Calculated properties

* PdSi on Si(110), with segregated Be: DFT-r2SCAN interfacial energy γ 0.95 J m-2
* GaSb0.875As0.125/GaSb grown on GaSb0.875As0.125(001): HSE06 + SOC conduction band step from GaSb0.875As0.125 to GaSb 0.171 eV, valence band step from GaSb to GaSb0.875As0.125 -0.100 eV, calculated band gap Eg of GaSb0.875As0.125 0.570 eV, calculated band gap Eg of GaSb 0.640 eV